Simulation summary

fully strained Si0.5Ge0.5(001)-(2×1) on the Si lattice, H-covered, in-plane strain −2.0%, reaction Si2H6(g) + H* → SiH3* + SiH4(g) (exchange with a surface group; the molecule's Si atom gives one of its own H atoms to the leaving group, and takes the surface's) at a surface Si atom, cell cross-section 2.36 nm² parallel to the surface by transition-state theory on RPBE//r²SCAN+rVV10 (remark: not checked against measurements; one random arrangement of the alloy) -> lg(r/s⁻¹) per free surface site, gas → TS, 1 Torr, 400 °C -12.3, lg(r/s⁻¹) per free surface site, gas → TS, 1 Torr, 600 °C -8.9, lg(r/s⁻¹) per free surface site, gas → TS, 1 Torr, 800 °C -6.7, lg(r/s⁻¹) per free surface site, gas → TS, 1 Torr, 1000 °C -5.1
SiO2(101) surface (α-cristobalite) bearing 4.9 OH/nm² as single silanols, reaction O-AlMe2* + H → O-AlMe* + CH4 (ligand's removal by a hydrogen atom; following O-H* + AlMe3 → O-AlMe2* + CH4; the grafted Al is bonded to one O and one OH of the surface), cell cross-section 1.63 nm² parallel to the surface by transition-state theory on r²SCAN+rVV10 (remark: not checked against measurements) -> lg(r/s⁻¹) per free surface site, gas → TS, 1 Torr, 100 °C -4.4, lg(r/s⁻¹) per free surface site, gas → TS, 1 Torr, 200 °C -2.5, lg(r/s⁻¹) per free surface site, gas → TS, 1 Torr, 300 °C -1.3, lg(r/s⁻¹) per free surface site, gas → TS, 1 Torr, 400 °C -0.5
dimerized Si(100)-(2×1) with one terminal Si-H bond per dimer atom, etch step (*O)2(*SiH)SiF + HF(g) → (*O)(*SiH)SiF2 + *OH (HF breaking the Si-O back bond; O inserted in two of its back bonds), computational cell spanning 1.18 nm² in the surface plane by transition-state theory on HSE06-D3(BJ)//r²SCAN+rVV10 with a ωB97M-V cluster correction (remark: r2SCAN+rVV10 missed its lab check on barriers) -> common logarithm of the rate in s⁻¹ per empty site for crossing the barrier from the gas at 1 Torr and 25 °C -7.5, common logarithm of the rate in s⁻¹ per empty site for crossing the barrier from the gas at 1 Torr and 250 °C -3.2, common logarithm of the rate in s⁻¹ per empty site for crossing the barrier from the gas at 1 Torr and 600 °C -0.9, log10(k/s⁻¹) for barrier crossing from the adsorbed state at 25 °C -3.0, log10(k/s⁻¹) for barrier crossing from the adsorbed state at 250 °C 3.4, log10(k/s⁻¹) for barrier crossing from the adsorbed state at 600 °C 6.7
(110) face of germanium capped with chlorine atoms, reaction GeH4(g) + Cl* → H* + GeH3Cl(g) (exchange with a surface group; the two bonds swap partners) at a surface Ge atom, cell cross-section 1.36 nm² parallel to the surface by transition-state theory on ωB97M-V//r²SCAN+rVV10 with a CCSD(T) cluster correction (remark: not checked against measurements; includes the strain of a crowded layer) -> lg(r/s⁻¹) per free surface site, gas → TS, 1 Torr, 300 °C -14.6, lg(r/s⁻¹) per free surface site, gas → TS, 1 Torr, 400 °C -12.0, lg(r/s⁻¹) per free surface site, gas → TS, 1 Torr, 500 °C -10.0, log10(k/s⁻¹) from the adsorbed state at 300 °C -7.7, log10(k/s⁻¹) from the adsorbed state at 400 °C -5.0
H-terminated Si0.75Ge0.25(001)-(2×1) apart from the reaction site, pseudomorphically strained to Si (−1.0%), reaction Ge2H6(g) → GeH3* + GeH3* (dissociative adsorption; GeH3 goes to the Ge atom and GeH3 to the Si atom) at the two atoms of one dimer (bare Si and bare Ge), cell cross-section 2.36 nm² parallel to the surface by transition-state theory on HSE06-D3(BJ)//r²SCAN+rVV10 (remark: r2SCAN+rVV10 missed its lab check on barriers; one random arrangement of the alloy) -> lg(r/s⁻¹) per free surface site, gas → TS, 1 Torr, 400 °C 0.8, lg(r/s⁻¹) per free surface site, gas → TS, 1 Torr, 600 °C 1.1, lg(r/s⁻¹) per free surface site, gas → TS, 1 Torr, 800 °C 1.3, lg(r/s⁻¹) per free surface site, gas → TS, 1 Torr, 1000 °C 1.5, log10(k/s⁻¹) from the adsorbed state at 400 °C 6.5, log10(k/s⁻¹) from the adsorbed state at 600 °C 7.9
β-Si3N4(0001) surface with 6.0 NH2/nm² and 6.0 NH/nm², reaction N-Hf(NH2)(NEtMe)2* + NH3 → N-Hf(NH2)2(NEtMe)* + HNEtMe (co-reactant's ligand exchange; following N-H* + Hf(NEtMe)4 → N-Hf(NEtMe)3* + HNEtMe and then N-Hf(NEtMe)3* + NH3 → N-Hf(NH2)(NEtMe)2* + HNEtMe; the grafted Hf is bonded to one NH and one NH2 of the surface), cell cross-section 1.50 nm² parallel to the surface by transition-state theory on ωB97M-V//r²SCAN+rVV10 (remark: r2SCAN+rVV10 missed its lab check on barriers; the products lie above the transition state) -> lg(r/s⁻¹) per free surface site, gas → TS, 1 Torr, 100 °C -3.5, lg(r/s⁻¹) per free surface site, gas → TS, 1 Torr, 200 °C -2.4, lg(r/s⁻¹) per free surface site, gas → TS, 1 Torr, 300 °C -1.6, lg(r/s⁻¹) per free surface site, gas → TS, 1 Torr, 400 °C -1.0, log10(k/s⁻¹) from the adsorbed state at 100 °C 0.4, log10(k/s⁻¹) from the adsorbed state at 200 °C 2.9
stepped (0001) surface of 4H-SiC (bilayer step height), all other surface sites capped by H, reaction SiH4(g) → SiH3* + H* (dissociative adsorption; SiH3 goes to the C atom and H to the Si atom) at an atom of a step's edge and the lower terrace's nearest (bare C and bare Si), cell cross-section 2.62 nm² parallel to the surface by transition-state theory on RPBE//r²SCAN+rVV10 (remark: r2SCAN+rVV10 missed its lab check on barriers) -> lg(r/s⁻¹) per free surface site, gas → TS, 1 Torr, 1100 °C 1.8, lg(r/s⁻¹) per free surface site, gas → TS, 1 Torr, 1350 °C 2.2, lg(r/s⁻¹) per free surface site, gas → TS, 1 Torr, 1600 °C 2.5